DFT-r2SCAN gives Heusler Pd$_2$MnAl (space group Fm$\bar{3}$m, cubic) a surface energy of the lowest termination of the easiest face of 1.42 J/m² and a work function of the lowest termination of the easiest face of 4.56 eV.